K2TlGaTe4 in I-42m was studied in HSE06, where its calculated least direct gap equals 1.23 eV and its calculated band gap with spin-orbit coupling equals 0.82 eV. Within r²SCAN, the hexagonal Sc4InN3(0001) surface in No. 194 is found to have a surface energy of 1.73 J/m². Rh2As in Fm-3m was studied in r2SCAN+rVV10, where its density equals 10.21 g/cm³, its energy above competing phases equals -106 meV/atom, its cohesive energy equals 5.42 eV/atom and its states at Fermi level equals 0.33 per eV per atom. CsGaRhRuO6 in C2221 was studied in r2SCAN+rVV10, where its bulk modulus equals 61 GPa. orthorhombic CdZn3(NH2)2F6 in No. 31 was studied in HSE06, where its calculated band gap with spin-orbit coupling equals 4.69 eV, its density equals 3.77 g/cm³ and its energy above competing phases equals 21 meV/atom. The (10-14) surface of MgTaN2 in R-3m was studied in r²SCAN, where its surface energy equals 1.14 J/m². orthorhombic InGaS2 in No. 36 was studied in r2SCAN+rVV10, where its density equals 4.31 g/cm³, its energy above competing phases equals 17 meV/atom and its cohesive energy equals 3.68 eV/atom. Within r2SCAN+rVV10, rhombohedral AgSnBr3 in No. 161 is found to have a volume of 31.1 Å³ per atom. Hf5Ru8In5 in I4/m was studied in r²SCAN, where its volume equals 18.1 Å³ per atom. tetragonal Eu3GaO in No. 140 was studied in r²SCAN, where its shear modulus equals 28 GPa and its Young's modulus equals 71 GPa. Within r²SCAN, CsW2O6 in R3m (no spin) is found to have a volume of 15.3 Å³ per atom. Within r²SCAN, the cubic VFeSn(210) surface in No. 216 is found to have a surface energy of 1.50 J/m². Within the study of doping limits (r2SCAN, against HSE06's band edges), cubic Lu3BiO6 in No. 206 is found to have a p-type doping limit above the valence-band top of 0.29 eV and a n-type doping limit below the conduction-band bottom of 1.65 eV. Within r²SCAN, YAg4Sc3S8 in P3m1 is found to have an energy of formation of -1.45 eV per atom. Within r²SCAN, orthorhombic ThTiN2 in No. 62 is found to have a net moment of 0.00 μB per atom. The (0001) surface of Ti2Ta2AlC3 in R-3m was studied in r²SCAN, where its surface energy equals 2.59 J/m².